DFT results

Within PBEsol, InGa2P3 (Cmc2_1) (-1.2% biaxial strain in the (100) plane) is found to have a volume per atom of 21 Å³/atom.